DFT results

Q: What does DFT (r2SCAN) give for EuPd2S4O16 [C2/m]?
A: The Drude plasma energy ħΩ_p is 0.63 eV, the root-mean-square Fermi velocity is 0.68 ×10⁵ m/s, the product of electrical resistivity ρ and carrier mean free path λ is 139 ×10⁻¹⁶ Ω m², the minimum unscreened plasma frequency is 0.14 eV, the maximum Drude plasma frequency is 1.07 eV and the resistivity scaling figure of merit ρλ for the best axis is 58.6 ×10⁻¹⁶ Ω m².

Q: What does DFT (r2SCAN) give for the Y-Ir-Ga compound Y4Ir3Ga [Pmm2]?
A: The Drude plasma energy ħΩ_p is 2.68 eV, the root-mean-square Fermi velocity is 3.17 ×10⁵ m/s, the product of electrical resistivity ρ and carrier mean free path λ is 24.2 ×10⁻¹⁶ Ω m², the minimum unscreened plasma frequency is 1.56 eV, the maximum Drude plasma frequency is 3.17 eV and the resistivity scaling figure of merit ρλ for the best axis is 17.1 ×10⁻¹⁶ Ω m².

Task: estimate the DFT (r2SCAN) result for the La-Pt-Ag-Al compound La2Pt4AgAl3 [P-4m2].
Answer: Drude plasma energy ħΩ_p 4.04 eV, root-mean-square Fermi velocity 4.52 ×10⁵ m/s, product of electrical resistivity ρ and carrier mean free path λ 14.9 ×10⁻¹⁶ Ω m², minimum unscreened plasma frequency 2.88 eV, maximum Drude plasma frequency 4.51 eV and resistivity scaling figure of merit ρλ for the best axis 11.6 ×10⁻¹⁶ Ω m²

Q: What does DFT (r2SCAN) give for Hf4C2SbAs [P-6m2]?
A: The Drude plasma energy ħΩ_p is 3.81 eV, the root-mean-square Fermi velocity is 4.01 ×10⁵ m/s, the product of electrical resistivity ρ and carrier mean free path λ is 15.0 ×10⁻¹⁶ Ω m², the minimum unscreened plasma frequency is 1.98 eV, the maximum Drude plasma frequency is 4.45 eV and the resistivity scaling figure of merit ρλ for the best axis is 11.4 ×10⁻¹⁶ Ω m².

Task: estimate the DFT (r2SCAN) result for the Mn-Ru compound MnRu2 [C2/m].
Answer: Drude plasma energy ħΩ_p 3.46 eV, root-mean-square Fermi velocity 2.91 ×10⁵ m/s, product of electrical resistivity ρ and carrier mean free path λ 13.3 ×10⁻¹⁶ Ω m², minimum unscreened plasma frequency 2.64 eV, maximum Drude plasma frequency 4.21 eV and resistivity scaling figure of merit ρλ for the best axis 9.54 ×10⁻¹⁶ Ω m²

Q: What does DFT (r2SCAN) give for ZrRhP (zirconium rhodium phosphide) [Pnma]?
A: The Drude plasma energy ħΩ_p is 0.97 eV, the root-mean-square Fermi velocity is 2.84 ×10⁵ m/s, the product of electrical resistivity ρ and carrier mean free path λ is 164 ×10⁻¹⁶ Ω m², the minimum unscreened plasma frequency is 0.94 eV, the maximum Drude plasma frequency is 1.03 eV and the resistivity scaling figure of merit ρλ for the best axis is 154 ×10⁻¹⁶ Ω m².

Task: estimate the r²SCAN+rVV10 result for Rb2UPuSe6 (rubidium uranium plutonium selenide) [Fm-3m].
Answer: Drude plasma energy ħΩ_p 0.66 eV, root-mean-square Fermi velocity 1.35 ×10⁵ m/s, product of electrical resistivity ρ and carrier mean free path λ 207 ×10⁻¹⁶ Ω m² and spin polarization of the current 100 %

Task: estimate the DFT (r2SCAN) result for Sc6Sn2Ge (scandium tin germanide) [P-62m].
Answer: Drude plasma energy ħΩ_p 1.61 eV, root-mean-square Fermi velocity 2.40 ×10⁵ m/s, product of electrical resistivity ρ and carrier mean free path λ 50.0 ×10⁻¹⁶ Ω m², minimum unscreened plasma frequency 1.07 eV, maximum Drude plasma frequency 2.35 eV and resistivity scaling figure of merit ρλ for the best axis 23.4 ×10⁻¹⁶ Ω m²

Task: estimate the DFT (r2SCAN) result for the Mg-Ga-Al compound Mg2Ga5Al2 [P-1].
Answer: Drude plasma energy ħΩ_p 7.81 eV, root-mean-square Fermi velocity 11.6 ×10⁵ m/s, product of electrical resistivity ρ and carrier mean free path λ 9.81 ×10⁻¹⁶ Ω m², minimum unscreened plasma frequency 5.85 eV, maximum Drude plasma frequency 8.91 eV and resistivity scaling figure of merit ρλ for the best axis 7.63 ×10⁻¹⁶ Ω m²

Q: What does DFT (r2SCAN) give for La3Ni2Ga2 [Pbcm]?
A: The Drude plasma energy ħΩ_p is 1.75 eV, the root-mean-square Fermi velocity is 1.97 ×10⁵ m/s, the product of electrical resistivity ρ and carrier mean free path λ is 34.3 ×10⁻¹⁶ Ω m², the minimum unscreened plasma frequency is 1.37 eV, the maximum Drude plasma frequency is 1.95 eV and the resistivity scaling figure of merit ρλ for the best axis is 28.1 ×10⁻¹⁶ Ω m².

Task: estimate the DFT (r2SCAN) result for Sc3SbPO [P21/m].
Answer: Drude plasma energy ħΩ_p 2.20 eV, root-mean-square Fermi velocity 3.17 ×10⁵ m/s, product of electrical resistivity ρ and carrier mean free path λ 34.1 ×10⁻¹⁶ Ω m², minimum unscreened plasma frequency 1.62 eV, maximum Drude plasma frequency 2.53 eV and resistivity scaling figure of merit ρλ for the best axis 27.1 ×10⁻¹⁶ Ω m²

Task: estimate the DFT (r2SCAN) result for the Sc-Zr-Ir compound ScZr2Ir [Immm].
Answer: Drude plasma energy ħΩ_p 4.27 eV, root-mean-square Fermi velocity 4.30 ×10⁵ m/s, product of electrical resistivity ρ and carrier mean free path λ 12.7 ×10⁻¹⁶ Ω m², minimum unscreened plasma frequency 3.37 eV, maximum Drude plasma frequency 5.43 eV and resistivity scaling figure of merit ρλ for the best axis 8.33 ×10⁻¹⁶ Ω m²